Calculated properties

gas-phase fragmentation [CH₂BrI]⁻ (weakly associated fragments) → [CHBrI]⁻ + H / ωB97M-V//ωB97X-D3(BJ) (remark: not checked against measurements) / dissociation energy D_0 3.44 eV
an O vacancy near the interface of HfO2 on Si(001), 0.3 Å into the amorphous HfO2 from interface 1, the upper (001) face of Si against HfO2, at a site bonded to 1 Hf + 2 Si / HSE06 hybrid DFT (remark: one site in one model; a metastable level; a lower structure may be missing; this method missed its lab check) / +2/+1 CTL with respect to the VBM of Si 0.12 eV / (+2/+1) charge transition level below the CBM of Si 1.01 eV / thermodynamic transition level ε(+2/+1) relative to the valence band maximum of amorphous HfO₂ 2.30 eV / energy from the +2/+1 transition level up to the amorphous HfO₂ CBM 3.25 eV
pristine monoclinic HfO₂(-111), Cl atom (bonded to Hf of the surface) of the adsorbed product of the step HfCl4 → HfCl3* + Cl*, areal coverage of 0.76 per square nanometer / r²SCAN ΔSCF on r²SCAN+rVV10 geometries (remark: not checked against measurements; the product may have lower forms) / Cl 2p3/2 BE shift (reference: Cl attached to Hf in HfCl₄ vapor) -3.54 eV / Cl 2p3/2 binding-energy shift excluding final-state relaxation, relative to Cl bound to Hf in gaseous HfCl₄ -2.31 eV / Cl 2p3/2 final-state shift (screening part only) vs. Hf-bonded Cl in HfCl₄(g) -1.23 eV
gas-phase dissociative ionization e⁻ + Ga(allyl)Me → Ga(allyl) + CH3⁺ + 2 e⁻ / B2GP-PLYP-D3(BJ)//ωB97X-D3(BJ) (remark: not checked against measurements) / thermochemical threshold at 0 K 10.92 eV
free-standing hexagonal BN monolayer with one B atom replaced by Sb / dielectric-dependent range-separated hybrid r²SCAN (remark: such values missed their lab check) / transition level ε(0/1-) measured from the VBM 6.81 eV / vacuum-referenced (0/-1) charge transition level -1.04 eV
O vacancy near the Al₂O₃/Ga-terminated GaAs(001) interface, 0.1 Å into the amorphous Al2O3 from interface 1, the upper cation-terminated (001) face of GaAs against Al2O3, total charge +1, reaction: H in the O vacancy → the vacancy + H on a nearby anion / r²SCAN + harmonic transition-state theory (remark: one path at one site in one model; only H's modes are counted; no tunnelling; not checked against measurements) / kH/kD for the forward reaction at 125 °C 1.7 / kH/kD for the forward reaction at 400 °C 1.5
isolated neutral Mg–W atom pair, lowest electronic state found, classical scattering, repulsive part of the potential, vs. center-of-mass energy / scalar-relativistic LDA (remark: not checked against measurements) / diffusion cross section at 100 eV 3.78 Å² / diffusion cross section at 300 eV 2.24 Å² / diffusion cross section at 1000 eV 1.14 Å² / diffusion cross section at 3000 eV 0.577 Å²
gas-phase reaction W(CO)5(OH2) → W(CO)4(OH2) + CO / CCSD(T)//PBE0-D3(BJ) / bond dissociation enthalpy at 298 K 150.4 kJ/mol
amorphous In-Ga-Zn oxide (In:Ga:Zn = 3:1:2), O atom (bonded to 2 Ga and 1 Zn; 3.24 Å from the defect) at an O vacancy (charge +2; the missing O was bonded to 2 In and 1 Ga; nearest metals Ga at 2.4 Å, In at 2.6 Å, Ga at 3.2 Å, In at 3.3 Å and Zn at 3.4 Å) / HSE06 on r²SCAN geometries (remark: such values missed their lab check; a learned potential made the glass) / NQCC C_Q for ¹⁷O 5.93 MHz
cyclo[C(CH₂CH₃)CH₂CH₂CH₂CH₂]_ads → cyclo[C(CH₂CH₃)CH₂CH₂CH₂CH]_ads + H_ads at the molybdenum (110) surface / rev-vdW-DF2 (remark: this method missed its lab check) / energy barrier for the surface reaction from the adsorbed initial state 0.15 eV
Cu (Fm-3m), O-S pair (interstitial O and S on Cu's site), 108-site supercell, 2.64 Å apart, sharing no host neighbours, O beside 5 Cu / RPBE on rescaled r²SCAN geometries (remark: not checked against measurements) / binding energy Eb (positive values indicate an attractive interaction) 0.253 eV
amorphous In-Ga-Zn oxide (In:Ga:Zn = 3:2:1), O atom (bonded to 3 In and 1 Ga; 3.89 Å from the defect) at interstitial H (charge -1; as H on metal; nearest metals In at 1.9 Å, In at 1.9 Å, Zn at 2.7 Å, In at 3.2 Å and In at 3.3 Å) / r2SCAN meta-GGA (remark: such values missed their lab check; a learned potential made the glass; usually not the lowest form at this charge) / NQCC C_Q for ¹⁷O -1.35 MHz / quadrupolar asymmetry 0.69
3-atom Sb cluster on the bare α-Al₂O₃(0001) surface, non-reacted adsorption configuration / rev-vdW-DF2 (remark: the same calculation in r2SCAN+rVV10 missed its lab check; the flat form isn't level) / energy of the heaped or upright form less the flat-lying form 1.29 eV
gas-phase reaction TaCl5 + H2S → TaCl4(SH) + HCl / r²SCAN-D4//PBE0-D3(BJ) (remark: not checked against measurements) / ΔH_298K for the reaction 26.0 kJ/mol
vacant O site in amorphous In–Ga–Zn oxide (In:Ga:Zn = 4:1:1), 174-atom supercell, sample 4 / HISS (remark: a learned potential made the glass; not checked against measurements; corrected for the glass's own relaxation) / energy separation EC − ET for the +2/0 transition between the lowest-energy sites of the two charge states -0.60 eV
monoclinic ZrO₂ (P2₁/c) / r2SCAN meta-GGA (remark: the longest shear waves are probably too slow) / direction-averaged vST 3.60 km/s / orientation-averaged fast shear wave velocity 4.37 km/s